First-principles data

HSE06 hybrid DFT gives KAcS2 (space group Fd-3m) a theoretical smallest direct gap of 3.56 eV and a theoretical fundamental gap including spin–orbit effects of 3.50 eV. HSE06 hybrid DFT predicts that tetragonal BePt2S3 (space group I-4m2) has a theoretical smallest direct gap of 2.31 eV, a theoretical fundamental gap including spin–orbit effects of 1.87 eV, a volumetric mass density of 7.97 g/cm^3 and an energy above the convex hull of competing phases of 19 meV atom⁻¹.